Calculated properties

When gaseous Ca(allyl)2 (name: bis(allyl)calcium) is calculated with ωB97X-D3(BJ), the shortest central atom–ligand distance d(Ca–C) is 2.531 angstrom, the longest center-to-ligand Ca–C distance is 2.569 angstrom and the allyl-Ca-allyl angle is 174 degrees.
When gaseous Ca(allyl)⁻ (singlet, anion of: (allyl)calcium) is calculated with ωB97X-D3(BJ), the shortest central atom–ligand distance d(Ca–C) is 2.634 angstrom and the longest center-to-ligand Ca–C distance is 2.654 angstrom.